Relaxed structures from a DFT study of a neutral Zn atom on Al's site in clean AlAs(001)-c(4×4)β

They can include metastable forms and reference structures, such as a clean host or a free molecule. Learned potentials proposed many of the starting structures, and made any amorphous part.

A slab (Al47As62H12Zn), relaxed in r2SCAN+rVV10 with the first 28 atoms held:
122
Lattice="11.331 0 0 0 11.331 0 0 0 32.5" pbc="T T F"
H 3.426 0.594 6
H 9.092 0.594 6
H 5.072 2.239 6
H 10.737 2.239 6
H 0.594 3.426 6
H 6.259 3.426 6
H 3.426 6.259 6
H 9.092 6.259 6
H 5.072 7.904 6
H 10.737 7.904 6
H 0.594 9.092 6
H 6.259 9.092 6
As 4.249 1.416 6.994
As 9.915 1.416 6.994
As 1.416 4.249 6.994
As 7.082 4.249 6.994
As 4.249 7.082 6.994
As 9.915 7.082 6.994
As 1.416 9.915 6.994
As 7.082 9.915 6.994
Al 0 0 8.41
Al 5.665 0 8.41
Al 2.833 2.833 8.41
Al 8.498 2.833 8.41
Al 0 5.665 8.41
Al 5.665 5.665 8.41
Al 2.833 8.498 8.41
Al 8.498 8.498 8.41
As 1.429 1.382 9.825
As 7.095 1.381 9.828
As 4.214 4.262 9.83
As 9.88 4.262 9.823
As 1.429 7.047 9.828
As 7.094 7.048 9.823
As 4.214 9.928 9.823
As 9.88 9.928 9.83
Al 5.638 2.803 11.22
Al 11.302 2.805 11.213
Al 5.636 8.471 11.21
Al 11.303 8.469 11.22
Al 2.772 5.606 11.28
Al 8.439 5.606 11.269
Al 2.773 11.271 11.272
Al 8.438 11.272 11.281
As 4.214 1.377 12.642
As 9.882 1.389 12.643
As 9.877 7.043 12.639
As 4.219 7.054 12.64
As 1.355 4.194 12.681
As 7.033 4.199 12.677
As 1.367 9.861 12.68
As 7.022 9.856 12.679
Al 2.793 2.779 14.073
Al 8.468 2.795 14.083
Al 5.624 5.637 14.074
Al 11.271 5.625 14.083
Al 8.456 8.442 14.074
Al 2.806 8.455 14.082
Al 5.611 11.287 14.082
Al 11.286 11.299 14.073
As 1.375 1.373 15.498
As 7.041 1.374 15.476
As 4.208 4.211 15.469
As 9.866 4.213 15.524
As 1.374 7.037 15.477
As 7.043 7.036 15.508
As 4.206 9.873 15.521
As 9.868 9.871 15.469
Al 5.62 2.791 16.885
Al 11.296 2.787 16.931
Al 2.783 5.611 16.883
Al 5.633 8.45 16.938
Al 11.291 8.463 16.886
Al 2.78 11.294 16.932
Al 8.463 11.291 16.883
Al 8.445 5.629 16.952
As 9.876 1.34 18.322
As 4.2 1.408 18.323
As 1.407 4.202 18.328
As 7.017 4.177 18.335
As 4.177 7.015 18.317
As 9.9 7.062 18.33
As 1.339 9.879 18.328
As 7.063 9.901 18.322
Al 8.46 2.76 19.732
Al 5.549 5.554 19.739
Al 11.316 5.621 19.732
Al 2.759 8.447 19.716
Al 8.526 8.527 19.739
Al 5.629 11.321 19.715
Al 2.787 2.79 19.797
Al 11.286 11.293 19.798
As 7.032 7.046 20.94
As 9.961 4.117 21.063
As 4.125 9.953 21.062
As 1.387 1.36 21.205
As 7.027 1.378 21.186
As 1.369 7.051 21.186
As 4.174 4.174 21.3
As 9.904 9.904 21.301
Zn 8.477 5.602 22.161
Al 5.614 8.465 22.223
Al 11.292 2.789 22.616
Al 8.52 0.122 22.663
Al 5.542 2.625 22.697
Al 2.623 5.556 22.663
Al 0.122 8.536 22.697
Al 2.794 11.283 22.652
As 7.105 4.344 23.718
As 9.735 6.973 23.718
As 4.326 7.103 23.776
As 6.975 9.752 23.778
As 4.132 1.293 24.204
As 9.912 1.475 24.169
As 1.276 4.164 24.173
As 1.454 9.945 24.205
As 8.828 3.399 25.222
As 10.678 5.248 25.221
As 6.136 6.114 25.172
As 7.963 7.94 25.171
As 3.381 8.86 25.277
As 5.217 10.698 25.276

A slab (Al47As62H12Zn, net moment 1 μB), relaxed in r2SCAN+rVV10 with the first 28 atoms held:
122
Lattice="11.331 0 0 0 11.331 0 0 0 32.5" pbc="T T F"
H 3.426 0.594 6
H 9.092 0.594 6
H 5.072 2.239 6
H 10.737 2.239 6
H 0.594 3.426 6
H 6.259 3.426 6
H 3.426 6.259 6
H 9.092 6.259 6
H 5.072 7.904 6
H 10.737 7.904 6
H 0.594 9.092 6
H 6.259 9.092 6
As 4.249 1.416 6.994
As 9.915 1.416 6.994
As 1.416 4.249 6.994
As 7.082 4.249 6.994
As 4.249 7.082 6.994
As 9.915 7.082 6.994
As 1.416 9.915 6.994
As 7.082 9.915 6.994
Al 0 0 8.41
Al 5.665 0 8.41
Al 2.833 2.833 8.41
Al 8.498 2.833 8.41
Al 0 5.665 8.41
Al 5.665 5.665 8.41
Al 2.833 8.498 8.41
Al 8.498 8.498 8.41
As 1.429 1.381 9.826
As 7.095 1.381 9.828
As 4.214 4.262 9.83
As 9.88 4.262 9.824
As 1.43 7.047 9.829
As 7.095 7.047 9.824
As 4.214 9.928 9.824
As 9.88 9.928 9.831
Al 5.638 2.803 11.218
Al 11.302 2.805 11.212
Al 5.637 8.47 11.21
Al 11.304 8.469 11.219
Al 2.771 5.606 11.281
Al 8.437 5.605 11.27
Al 2.773 11.269 11.272
Al 8.438 11.272 11.281
As 4.215 1.377 12.641
As 9.882 1.389 12.644
As 9.877 7.044 12.639
As 4.22 7.052 12.641
As 1.355 4.193 12.682
As 7.031 4.197 12.68
As 1.367 9.86 12.682
As 7.022 9.856 12.68
Al 2.793 2.777 14.071
Al 8.467 2.794 14.083
Al 5.621 5.634 14.075
Al 11.27 5.625 14.081
Al 8.458 8.442 14.073
Al 2.807 8.454 14.082
Al 5.611 11.288 14.08
Al 11.287 11.301 14.073
As 1.378 1.371 15.5
As 7.042 1.371 15.478
As 4.204 4.207 15.472
As 9.865 4.214 15.523
As 1.376 7.035 15.477
As 7.044 7.034 15.506
As 4.205 9.876 15.52
As 9.869 9.874 15.472
Al 5.617 2.786 16.885
Al 11.297 2.788 16.927
Al 2.776 5.604 16.886
Al 8.443 5.627 16.949
Al 5.635 8.452 16.929
Al 11.297 8.467 16.88
Al 2.783 11.294 16.939
Al 8.462 11.291 16.888
As 9.879 1.344 18.322
As 4.204 1.404 18.332
As 1.401 4.195 18.338
As 7.012 4.176 18.331
As 4.181 7.016 18.302
As 9.905 7.067 18.323
As 1.34 9.877 18.336
As 7.062 9.897 18.326
Al 5.644 0 19.727
Al 8.444 2.747 19.726
Al 5.525 5.544 19.726
Al 11.315 5.629 19.727
Al 2.758 8.429 19.706
Al 8.54 8.538 19.732
Al 2.805 2.796 19.807
Al 11.282 11.294 19.798
As 7.049 7.03 20.927
As 9.932 4.138 21.071
As 4.151 9.916 21.054
As 1.366 1.378 21.203
As 7.041 1.367 21.195
As 1.37 7.046 21.198
As 4.17 4.192 21.293
As 9.902 9.91 21.322
Al 8.462 5.616 22.274
Al 5.633 8.447 22.254
Zn 5.648 2.768 22.626
Al 2.686 11.179 22.594
Al 8.553 0.183 22.686
Al 11.281 2.799 22.651
Al 2.623 5.526 22.664
Al 0.13 8.539 22.696
As 7.134 4.347 23.847
As 9.778 6.978 23.791
As 4.358 7.064 23.784
As 7.019 9.739 23.792
As 4.37 1.059 23.895
As 9.957 1.473 24.232
As 1.315 4.13 24.193
As 1.444 9.908 24.262
As 6.174 6.154 25.249
As 8.001 7.959 25.237
As 8.904 3.424 25.324
As 10.747 5.24 25.299
As 3.386 8.778 25.289
As 5.217 10.602 25.279

A slab (Al47As62H12Zn, net moment 1 μB), relaxed in r2SCAN+rVV10 with the first 28 atoms held:
122
Lattice="11.331 0 0 0 11.331 0 0 0 32.5" pbc="T T F"
H 3.426 0.594 6
H 9.092 0.594 6
H 5.072 2.239 6
H 10.737 2.239 6
H 0.594 3.426 6
H 6.259 3.426 6
H 3.426 6.259 6
H 9.092 6.259 6
H 5.072 7.904 6
H 10.737 7.904 6
H 0.594 9.092 6
H 6.259 9.092 6
As 4.249 1.416 6.994
As 9.915 1.416 6.994
As 1.416 4.249 6.994
As 7.082 4.249 6.994
As 4.249 7.082 6.994
As 9.915 7.082 6.994
As 1.416 9.915 6.994
As 7.082 9.915 6.994
Al 0 0 8.41
Al 5.665 0 8.41
Al 2.833 2.833 8.41
Al 8.498 2.833 8.41
Al 0 5.665 8.41
Al 5.665 5.665 8.41
Al 2.833 8.498 8.41
Al 8.498 8.498 8.41
As 1.429 1.382 9.826
As 7.095 1.381 9.829
As 4.214 4.262 9.831
As 9.88 4.262 9.824
As 1.43 7.046 9.828
As 7.095 7.047 9.824
As 4.214 9.928 9.824
As 9.88 9.928 9.831
Al 5.638 2.802 11.219
Al 11.301 2.805 11.212
Al 5.637 8.47 11.21
Al 11.304 8.469 11.219
Al 2.771 5.605 11.281
Al 8.438 5.605 11.269
Al 2.773 11.27 11.272
Al 8.438 11.272 11.281
As 4.214 1.376 12.642
As 9.882 1.389 12.644
As 9.877 7.044 12.64
As 4.219 7.052 12.641
As 1.355 4.193 12.682
As 7.032 4.197 12.678
As 1.368 9.86 12.681
As 7.022 9.856 12.68
Al 2.792 2.777 14.073
Al 8.467 2.793 14.082
Al 5.622 5.634 14.074
Al 11.271 5.626 14.081
Al 8.459 8.443 14.074
Al 2.808 8.455 14.082
Al 5.609 11.285 14.082
Al 11.288 11.3 14.073
As 1.381 1.366 15.501
As 7.038 1.373 15.476
As 4.205 4.209 15.472
As 9.867 4.211 15.522
As 1.374 7.04 15.476
As 7.042 7.036 15.505
As 4.207 9.871 15.525
As 9.869 9.874 15.472
Al 5.61 2.782 16.885
Al 11.299 2.783 16.925
Al 2.78 5.615 16.883
Al 8.444 5.629 16.942
Al 5.635 8.447 16.939
Al 11.3 8.472 16.885
Al 2.785 11.289 16.944
Al 8.459 11.293 16.883
As 9.879 1.337 18.318
As 4.204 1.4 18.338
As 1.41 4.198 18.322
As 7.011 4.177 18.324
As 4.176 7.017 18.321
As 9.9 7.066 18.318
As 1.346 9.873 18.343
As 7.061 9.902 18.326
Al 8.456 2.758 19.708
Al 5.536 5.543 19.728
Al 11.317 5.623 19.707
Al 2.776 8.456 19.741
Al 8.537 8.54 19.728
Al 5.62 11.304 19.741
Al 2.778 2.777 19.803
Al 11.299 11.302 19.803
As 7.033 7.044 20.933
As 9.931 4.147 21.058
As 4.126 9.951 21.107
As 1.344 1.403 21.196
As 7.062 1.36 21.181
As 1.387 7.013 21.18
As 4.184 4.16 21.303
As 9.917 9.894 21.303
Al 8.457 5.62 22.239
Al 5.608 8.471 22.253
Zn 2.744 0.022 22.603
Al 11.279 2.799 22.63
Al 8.566 0.133 22.686
Al 5.589 2.625 22.672
Al 2.612 5.509 22.685
Al 0.12 8.486 22.669
As 7.126 4.321 23.792
As 9.757 6.951 23.792
As 4.334 7.063 23.787
As 7.012 9.745 23.79
As 4.212 1.243 24.135
As 1.517 9.866 24.117
As 9.965 1.452 24.206
As 1.295 4.112 24.208
As 6.146 6.114 25.217
As 7.964 7.931 25.218
As 3.377 8.839 25.242
As 5.239 10.702 25.248
As 8.873 3.371 25.294
As 10.706 5.204 25.295

A slab (Al47As62H12Zn, net moment 0.4 μB), relaxed in r2SCAN+rVV10 with the first 28 atoms held:
122
Lattice="11.331 0 0 0 11.331 0 0 0 32.5" pbc="T T F"
H 3.426 0.594 6
H 9.092 0.594 6
H 5.072 2.239 6
H 10.737 2.239 6
H 0.594 3.426 6
H 6.259 3.426 6
H 3.426 6.259 6
H 9.092 6.259 6
H 5.072 7.904 6
H 10.737 7.904 6
H 0.594 9.092 6
H 6.259 9.092 6
As 4.249 1.416 6.994
As 9.915 1.416 6.994
As 1.416 4.249 6.994
As 7.082 4.249 6.994
As 4.249 7.082 6.994
As 9.915 7.082 6.994
As 1.416 9.915 6.994
As 7.082 9.915 6.994
Al 0 0 8.41
Al 5.665 0 8.41
Al 2.833 2.833 8.41
Al 8.498 2.833 8.41
Al 0 5.665 8.41
Al 5.665 5.665 8.41
Al 2.833 8.498 8.41
Al 8.498 8.498 8.41
As 1.429 1.383 9.82
As 7.095 1.383 9.823
As 4.216 4.262 9.824
As 9.882 4.262 9.819
As 1.429 7.049 9.823
As 7.094 7.048 9.818
As 4.215 9.928 9.819
As 9.882 9.927 9.824
Al 5.641 2.807 11.221
Al 11.305 2.807 11.214
Al 5.637 8.47 11.212
Al 11.305 8.471 11.221
Al 2.778 5.611 11.279
Al 8.441 5.608 11.27
Al 2.777 11.276 11.272
Al 8.441 11.275 11.279
As 4.217 1.383 12.637
As 9.885 1.391 12.638
As 9.877 7.047 12.635
As 4.222 7.055 12.64
As 1.363 4.196 12.673
As 7.035 4.202 12.676
As 1.371 9.864 12.675
As 7.026 9.857 12.671
Al 2.801 2.788 14.078
Al 8.472 2.796 14.084
Al 5.625 5.638 14.082
Al 11.276 5.627 14.076
Al 8.454 8.441 14.077
Al 2.808 8.459 14.084
Al 5.613 11.289 14.076
Al 11.289 11.302 14.073
As 1.381 1.376 15.493
As 7.042 1.371 15.468
As 4.21 4.215 15.478
As 9.875 4.216 15.512
As 1.376 7.037 15.468
As 7.044 7.038 15.51
As 4.211 9.881 15.512
As 9.869 9.874 15.464
Al 5.638 2.799 16.892
Al 11.302 2.792 16.926
Al 2.795 5.634 16.898
Al 8.437 5.609 16.949
Al 5.614 8.441 16.943
Al 11.297 8.466 16.876
Al 2.788 11.298 16.932
Al 8.462 11.293 16.882
As 9.886 1.34 18.317
As 4.202 1.416 18.324
As 1.414 4.2 18.329
As 7.018 4.184 18.327
As 4.186 7.021 18.322
As 9.9 7.064 18.311
As 1.338 9.883 18.322
As 7.063 9.897 18.316
Al 8.435 2.761 19.683
Zn 5.497 5.5 19.707
Al 11.316 5.629 19.707
Al 2.763 8.433 19.683
Al 8.531 8.529 19.734
Al 5.628 11.318 19.707
Al 2.797 2.795 19.816
Al 11.291 11.292 19.787
As 7.027 7.025 20.88
As 9.937 4.126 21.052
As 4.126 9.937 21.052
As 1.367 1.366 21.2
As 7.032 1.378 21.176
As 1.379 7.031 21.176
As 4.168 4.168 21.314
As 9.907 9.907 21.292
Al 8.434 5.615 22.195
Al 5.617 8.434 22.195
Al 11.275 2.781 22.63
Al 2.78 11.275 22.63
Al 8.527 0.128 22.657
Al 5.509 2.611 22.658
Al 2.61 5.507 22.659
Al 0.128 8.526 22.656
As 7.084 4.316 23.754
As 9.742 6.966 23.751
As 4.317 7.082 23.753
As 6.967 9.741 23.752
As 4.143 1.26 24.187
As 9.917 1.454 24.185
As 1.262 4.141 24.189
As 1.455 9.915 24.185
As 6.123 6.122 25.178
As 7.943 7.941 25.171
As 8.835 3.38 25.257
As 10.67 5.214 25.257
As 3.382 8.833 25.257
As 5.215 10.669 25.256

A slab (Al47As62H12Zn, net moment 1 μB), relaxed in r2SCAN+rVV10 with the first 28 atoms held:
122
Lattice="11.331 0 0 0 11.331 0 0 0 32.5" pbc="T T F"
H 3.426 0.594 6
H 9.092 0.594 6
H 5.072 2.239 6
H 10.737 2.239 6
H 0.594 3.426 6
H 6.259 3.426 6
H 3.426 6.259 6
H 9.092 6.259 6
H 5.072 7.904 6
H 10.737 7.904 6
H 0.594 9.092 6
H 6.259 9.092 6
As 4.249 1.416 6.994
As 9.915 1.416 6.994
As 1.416 4.249 6.994
As 7.082 4.249 6.994
As 4.249 7.082 6.994
As 9.915 7.082 6.994
As 1.416 9.915 6.994
As 7.082 9.915 6.994
Al 0 0 8.41
Al 5.665 0 8.41
Al 2.833 2.833 8.41
Al 8.498 2.833 8.41
Al 0 5.665 8.41
Al 5.665 5.665 8.41
Al 2.833 8.498 8.41
Al 8.498 8.498 8.41
As 1.429 1.383 9.823
As 7.096 1.383 9.824
As 4.215 4.262 9.828
As 9.88 4.262 9.82
As 1.429 7.048 9.824
As 7.095 7.048 9.821
As 4.215 9.928 9.82
As 9.881 9.927 9.828
Al 5.641 2.806 11.221
Al 11.301 2.804 11.214
Al 5.638 8.472 11.211
Al 11.305 8.469 11.221
Al 2.773 5.609 11.279
Al 8.44 5.606 11.27
Al 2.777 11.273 11.272
Al 8.441 11.277 11.279
As 4.22 1.378 12.638
As 9.882 1.391 12.644
As 9.879 7.043 12.637
As 4.221 7.055 12.637
As 1.355 4.196 12.675
As 7.034 4.2 12.679
As 1.37 9.863 12.677
As 7.024 9.862 12.673
Al 2.795 2.781 14.066
Al 8.468 2.795 14.091
Al 5.624 5.639 14.077
Al 11.268 5.62 14.084
Al 8.458 8.447 14.067
Al 2.809 8.457 14.081
Al 5.618 11.292 14.085
Al 11.29 11.301 14.075
As 1.382 1.378 15.49
As 7.044 1.373 15.486
As 4.204 4.21 15.465
As 9.866 4.213 15.528
As 1.377 7.035 15.469
As 7.046 7.045 15.5
As 4.21 9.877 15.518
As 9.867 9.872 15.465
Al 5.625 2.804 16.891
Al 11.284 2.765 16.936
Al 2.783 5.611 16.88
Al 5.64 8.457 16.934
Al 11.294 8.462 16.871
Al 2.786 11.302 16.928
Al 8.485 11.306 16.898
Al 8.425 5.621 16.95
As 4.207 1.408 18.329
As 9.876 1.352 18.334
As 1.4 4.201 18.323
As 7.018 4.179 18.328
As 4.174 7.024 18.311
As 9.903 7.06 18.317
As 1.342 9.876 18.311
As 7.063 9.911 18.326
Al 5.639 0.002 19.74
Zn 8.411 2.727 19.701
Al 5.546 5.533 19.69
Al 11.319 5.624 19.724
Al 2.764 8.466 19.697
Al 8.536 8.534 19.718
Al 2.777 2.787 19.786
Al 11.272 11.288 19.757
As 7.034 7.034 20.92
As 9.933 4.137 21.044
As 4.132 9.94 21.063
As 1.376 1.341 21.182
As 7.024 1.382 21.206
As 1.368 7.071 21.169
As 4.178 4.165 21.295
As 9.891 9.913 21.302
Al 8.451 5.589 22.223
Al 5.62 8.464 22.233
Al 11.185 2.675 22.556
Al 2.673 5.604 22.621
Al 2.781 11.271 22.645
Al 8.499 0.137 22.672
Al 5.509 2.569 22.687
Al 0.125 8.556 22.676
As 7.072 4.313 23.772
As 9.711 7.001 23.772
As 4.332 7.114 23.792
As 6.954 9.757 23.794
As 1.134 4.228 23.982
As 4.084 1.293 24.226
As 9.907 1.43 24.225
As 1.438 9.943 24.215
As 10.654 5.226 25.24
As 6.121 6.117 25.215
As 7.918 7.952 25.221
As 8.826 3.383 25.272
As 3.363 8.855 25.293
As 5.19 10.696 25.294

A slab (Al47As62H12Zn, net moment 0.4 μB), relaxed in r2SCAN+rVV10 with the first 28 atoms held:
122
Lattice="11.331 0 0 0 11.331 0 0 0 32.5" pbc="T T F"
H 3.426 0.594 6
H 9.092 0.594 6
H 5.072 2.239 6
H 10.737 2.239 6
H 0.594 3.426 6
H 6.259 3.426 6
H 3.426 6.259 6
H 9.092 6.259 6
H 5.072 7.904 6
H 10.737 7.904 6
H 0.594 9.092 6
H 6.259 9.092 6
As 4.249 1.416 6.994
As 9.915 1.416 6.994
As 1.416 4.249 6.994
As 7.082 4.249 6.994
As 4.249 7.082 6.994
As 9.915 7.082 6.994
As 1.416 9.915 6.994
As 7.082 9.915 6.994
Al 0 0 8.41
Al 5.665 0 8.41
Al 2.833 2.833 8.41
Al 8.498 2.833 8.41
Al 0 5.665 8.41
Al 5.665 5.665 8.41
Al 2.833 8.498 8.41
Al 8.498 8.498 8.41
As 1.429 1.384 9.819
As 7.095 1.382 9.823
As 4.215 4.261 9.824
As 9.882 4.262 9.818
As 1.429 7.048 9.823
As 7.094 7.049 9.817
As 4.216 9.928 9.819
As 9.882 9.927 9.824
Al 5.638 2.803 11.222
Al 11.306 2.808 11.215
Al 5.639 8.471 11.212
Al 11.306 8.472 11.222
Al 2.774 5.608 11.28
Al 8.442 5.61 11.269
Al 2.779 11.277 11.272
Al 8.443 11.276 11.279
As 4.217 1.38 12.642
As 9.888 1.391 12.636
As 9.879 7.047 12.636
As 4.222 7.053 12.633
As 1.359 4.197 12.679
As 7.033 4.202 12.67
As 1.371 9.868 12.672
As 7.026 9.859 12.672
Al 2.795 2.783 14.082
Al 8.471 2.797 14.075
Al 5.62 5.634 14.076
Al 11.274 5.629 14.086
Al 8.46 8.447 14.075
Al 2.81 8.458 14.075
Al 5.616 11.287 14.085
Al 11.294 11.307 14.077
As 1.38 1.375 15.502
As 7.052 1.376 15.466
As 4.209 4.214 15.475
As 9.864 4.213 15.513
As 1.381 7.047 15.466
As 7.043 7.038 15.5
As 4.208 9.869 15.513
As 9.873 9.878 15.466
Al 5.608 2.764 16.885
Al 11.311 2.811 16.936
Al 2.76 5.604 16.892
Al 8.444 5.628 16.941
Al 5.633 8.448 16.935
Al 11.303 8.472 16.879
Al 2.807 11.307 16.942
Al 8.469 11.298 16.886
As 9.889 1.347 18.321
As 4.198 1.417 18.323
As 1.415 4.195 18.328
As 7.009 4.178 18.321
As 4.18 7.011 18.316
As 9.902 7.068 18.313
As 1.345 9.887 18.326
As 7.066 9.899 18.319
Al 5.618 0.003 19.685
Al 8.449 2.758 19.709
Al 5.521 5.523 19.74
Al 0.001 5.619 19.685
Al 2.76 8.447 19.709
Al 8.542 8.539 19.716
Zn 2.796 2.793 19.791
Al 11.307 11.309 19.812
As 7.042 7.041 20.919
As 9.954 4.131 21.058
As 4.131 9.954 21.058
As 1.384 1.385 21.194
As 7.032 1.374 21.176
As 1.375 7.031 21.176
As 4.176 4.176 21.307
As 9.903 9.904 21.293
Al 8.464 5.608 22.226
Al 5.609 8.465 22.226
Al 11.302 2.765 22.622
Al 2.764 11.304 22.622
Al 8.535 0.135 22.659
Al 5.529 2.634 22.653
Al 2.633 5.526 22.654
Al 0.135 8.533 22.657
As 7.102 4.317 23.779
As 9.76 6.978 23.766
As 4.318 7.1 23.777
As 6.979 9.759 23.767
As 4.143 1.288 24.174
As 9.925 1.464 24.186
As 1.289 4.141 24.175
As 1.465 9.924 24.184
As 6.137 6.136 25.186
As 7.954 7.953 25.184
As 8.866 3.392 25.27
As 10.706 5.221 25.259
As 3.393 8.865 25.268
As 5.221 10.706 25.259

A slab (Al47As62H12Zn, net moment 0.7 μB), relaxed in r2SCAN+rVV10 with the first 28 atoms held:
122
Lattice="11.331 0 0 0 11.331 0 0 0 32.5" pbc="T T F"
H 3.426 0.594 6
H 9.092 0.594 6
H 5.072 2.239 6
H 10.737 2.239 6
H 0.594 3.426 6
H 6.259 3.426 6
H 3.426 6.259 6
H 9.092 6.259 6
H 5.072 7.904 6
H 10.737 7.904 6
H 0.594 9.092 6
H 6.259 9.092 6
As 4.249 1.416 6.994
As 9.915 1.416 6.994
As 1.416 4.249 6.994
As 7.082 4.249 6.994
As 4.249 7.082 6.994
As 9.915 7.082 6.994
As 1.416 9.915 6.994
As 7.082 9.915 6.994
Al 0 0 8.41
Al 5.665 0 8.41
Al 2.833 2.833 8.41
Al 8.498 2.833 8.41
Al 0 5.665 8.41
Al 5.665 5.665 8.41
Al 2.833 8.498 8.41
Al 8.498 8.498 8.41
As 1.431 1.384 9.815
As 7.095 1.384 9.821
As 4.217 4.261 9.823
As 9.881 4.263 9.813
As 7.095 7.049 9.813
As 1.428 7.05 9.819
As 4.216 9.93 9.813
As 9.883 9.926 9.822
Al 5.642 2.807 11.229
Al 11.306 2.809 11.209
Al 5.641 8.475 11.207
Al 11.308 8.473 11.224
Al 2.778 5.615 11.281
Al 8.441 5.608 11.271
Al 2.786 11.283 11.274
Al 8.446 11.278 11.281
As 4.221 1.383 12.645
As 9.893 1.395 12.629
As 9.88 7.047 12.634
As 4.226 7.064 12.628
As 1.356 4.199 12.666
As 7.037 4.204 12.676
As 1.376 9.869 12.671
As 7.027 9.858 12.665
Al 2.808 2.808 14.081
Al 8.463 2.776 14.086
Al 5.605 5.631 14.078
Al 11.275 5.626 14.08
Al 8.458 8.447 14.072
Al 2.816 8.463 14.08
Al 5.64 11.303 14.09
Al 11.295 11.308 14.071
As 1.389 1.379 15.491
As 7.047 1.383 15.471
As 4.215 4.216 15.466
As 9.865 4.215 15.512
As 1.378 7.045 15.467
As 7.045 7.035 15.497
As 4.213 9.885 15.514
As 9.877 9.876 15.461
Zn 5.612 2.782 16.855
Al 11.299 2.79 16.918
Al 2.794 5.601 16.852
Al 8.433 5.617 16.95
Al 5.636 8.452 16.924
Al 11.3 8.47 16.868
Al 2.8 11.311 16.947
Al 8.455 11.309 16.852
As 9.876 1.346 18.314
As 4.211 1.421 18.315
As 1.413 4.201 18.319
As 7.013 4.17 18.312
As 4.179 7.013 18.306
As 9.907 7.068 18.305
As 1.341 9.879 18.318
As 7.063 9.911 18.31
Al 5.609 0.001 19.69
Al 8.437 2.774 19.691
Al 5.552 5.524 19.693
Al 11.32 5.627 19.699
Al 2.761 8.445 19.699
Al 8.536 8.542 19.702
Al 2.794 2.76 19.773
Al 11.289 11.297 19.779
As 7.037 7.042 20.911
As 9.95 4.131 21.057
As 4.134 9.938 21.056
As 1.365 1.372 21.201
As 7.038 1.373 21.172
As 1.374 7.037 21.175
As 4.171 4.171 21.286
As 9.901 9.906 21.29
Al 8.455 5.608 22.216
Al 5.612 8.459 22.226
Al 11.283 2.781 22.634
Al 2.785 11.285 22.623
Al 8.535 0.137 22.661
Al 5.532 2.608 22.656
Al 2.613 5.53 22.66
Al 0.131 8.539 22.659
As 7.092 4.32 23.763
As 9.748 6.976 23.759
As 4.321 7.091 23.767
As 6.977 9.753 23.767
As 4.135 1.285 24.183
As 9.929 1.457 24.193
As 1.283 4.139 24.188
As 1.456 9.933 24.185
As 6.131 6.128 25.188
As 7.947 7.945 25.187
As 8.852 3.39 25.264
As 10.688 5.223 25.26
As 3.383 8.852 25.262
As 5.214 10.69 25.26

A slab (Al47As62H12Zn, net moment 0.9 μB), relaxed in r2SCAN+rVV10 with the first 28 atoms held:
122
Lattice="11.331 0 0 0 11.331 0 0 0 32.5" pbc="T T F"
H 3.426 0.594 6
H 9.092 0.594 6
H 5.072 2.239 6
H 10.737 2.239 6
H 0.594 3.426 6
H 6.259 3.426 6
H 3.426 6.259 6
H 9.092 6.259 6
H 5.072 7.904 6
H 10.737 7.904 6
H 0.594 9.092 6
H 6.259 9.092 6
As 4.249 1.416 6.994
As 9.915 1.416 6.994
As 1.416 4.249 6.994
As 7.082 4.249 6.994
As 4.249 7.082 6.994
As 9.915 7.082 6.994
As 1.416 9.915 6.994
As 7.082 9.915 6.994
Al 0 0 8.41
Al 5.665 0 8.41
Al 2.833 2.833 8.41
Al 8.498 2.833 8.41
Al 0 5.665 8.41
Al 5.665 5.665 8.41
Al 2.833 8.498 8.41
Al 8.498 8.498 8.41
As 1.429 1.384 9.818
As 7.092 1.386 9.818
As 4.219 4.258 9.82
As 9.883 4.262 9.815
As 7.094 7.05 9.815
As 1.427 7.053 9.817
As 4.216 9.928 9.816
As 9.886 9.925 9.82
Al 5.637 2.802 11.228
Al 11.305 2.81 11.218
Al 5.642 8.474 11.215
Al 11.313 8.478 11.228
Al 2.781 5.615 11.272
Al 8.446 5.613 11.269
Al 2.781 11.278 11.278
Al 8.446 11.281 11.272
As 4.219 1.381 12.645
As 9.882 1.392 12.631
As 4.223 7.053 12.628
As 9.884 7.05 12.633
As 1.365 4.207 12.665
As 7.037 4.204 12.668
As 1.376 9.868 12.681
As 7.035 9.866 12.662
Al 2.775 2.775 14.081
Al 8.471 2.797 14.08
Al 5.626 5.64 14.071
Al 11.283 5.633 14.08
Al 2.837 8.473 14.091
Al 8.465 8.455 14.071
Al 5.607 11.268 14.091
Al 11.305 11.329 14.081
As 1.388 1.373 15.494
As 7.041 1.378 15.468
As 4.211 4.211 15.461
As 9.871 4.221 15.511
As 7.052 7.04 15.495
As 1.383 7.05 15.468
As 4.208 9.884 15.517
As 9.881 9.881 15.461
Al 5.609 2.78 16.89
Al 11.316 2.78 16.893
Al 2.787 5.617 16.874
Al 8.452 5.635 16.93
Al 5.627 8.468 16.899
Al 11.315 8.486 16.89
Zn 2.789 11.298 16.926
Al 8.47 11.301 16.874
As 9.891 1.349 18.313
As 4.204 1.412 18.312
As 1.411 4.2 18.317
As 7.025 4.186 18.313
As 4.183 7.029 18.305
As 9.906 7.067 18.307
As 1.349 9.888 18.317
As 7.062 9.908 18.31
Al 5.627 0.019 19.688
Al 8.457 2.76 19.7
Al 5.539 5.548 19.704
Al 11.329 5.635 19.699
Al 2.742 8.463 19.688
Al 8.544 8.549 19.704
Al 2.816 2.782 19.769
Al 11.307 11.277 19.769
As 7.043 7.047 20.912
As 4.14 9.951 21.039
As 9.952 4.139 21.054
As 1.379 1.38 21.181
As 7.052 1.377 21.182
As 1.383 7.038 21.182
As 4.178 4.187 21.296
As 9.904 9.913 21.296
Al 8.468 5.622 22.221
Al 5.616 8.475 22.218
Al 11.303 2.79 22.623
Al 2.796 11.295 22.61
Al 8.546 0.138 22.671
Al 5.544 2.62 22.657
Al 2.619 5.543 22.671
Al 0.139 8.546 22.657
As 7.102 4.33 23.765
As 9.76 6.987 23.764
As 4.327 7.109 23.765
As 6.981 9.763 23.767
As 4.141 1.295 24.176
As 9.948 1.467 24.187
As 1.293 4.142 24.191
As 1.465 9.948 24.175
As 6.136 6.14 25.186
As 7.952 7.955 25.188
As 8.865 3.393 25.259
As 10.698 5.227 25.262
As 3.387 8.87 25.26
As 5.22 10.704 25.261
